Q: What does PBEsol give for hexagonal Sc<sub>3</sub>C<sub>2</sub>Ge [No. 194] (-0.75% equibiaxial strain in (11-20))?
A: The a-axis lattice constant is 3.244 Å, the lattice constant c is 19.60 Å, the ρ is 4.273 g/cm3, the avg. NN distance r<sub>NN</sub> is 2.362 Å, the distance from germanium to the closest atom in its first coordination shell is 2.984 Å and the distance from Ge to its farthest first-shell neighbor is 3.282 Å.